First-principles data

- trigonal MoTaCN (P-3m1): DFT-LDA volume 10.4 Å³/atom
- orthorhombic Nb2V2CN3 (Pmm2): PET-OMat-S (machine-learned potential) bulk modulus 318 GPa
- monoclinic CdLi2GeS2Se2 (C2): MS-PBEl formation energy -0.82 eV/atom
- cubic NbInO4 (F-43m): HSE calculated band gap 6.02 eV